First-principles data

[optB88-vdW//rev-vdW-DF2] reaction Mo(N(CH3)2)4* + H* → Mo(N(CH3)2)3* + HN(CH3)2* on Mo(321) precovered with 10.8 H per nm², in-plane cell area 1.67 nm² (remark: the same calculation in rev-vdW-DF2 missed its lab check on clean surfaces' barriers; the clean surface was searched harder than the layer; only an estimate, as no saddle converged; the clean surface's cell may differ in width; the clean surface's value is doubtful): energy of the transition state less that on the clean surface, both relative to the gas = 2.11 eV
[RPBE//rev-vdW-DF2] reaction Ru(Me-amd)2(CO)2* → Ru(Me-amd)2(CO)* + CO* on Ru(0001) precovered with 5.0 H per nm², 1.59 nm² cell, Me-amd: N,N'-dimethylacetamidinate (remark: the search may have missed a lower arrangement of the layer; the clean surface was searched harder than the layer): energy of the transition state less that on the clean surface, both relative to the gas = 0.18 eV
[r2SCAN+rVV10//rev-vdW-DF2] surface reaction HCOOH* → HCO* + OH* on Rh(111) precovered with 1.3 (Cp)/nm², in-plane cell area 1.57 nm² (remark: the same calculation in rev-vdW-DF2 missed its lab check on clean surfaces' barriers; the slab's lower magnetic state isn't used; the clean surface's cell may differ in width): energy of the transition state less that on the clean surface, both relative to the gas = -0.18 eV